Calculated properties

Al(CH3)3 adsorbed on the bare W(110) surface (associative (non-dissociative) adsorption at 0.88 nm⁻²) was studied in rev-vdW-DF2 (remark: at best metastable, as a reacted form is lower in r2SCAN+rVV10), where its shortest bond from adsorbate Al to surface W equals 2.70 Å.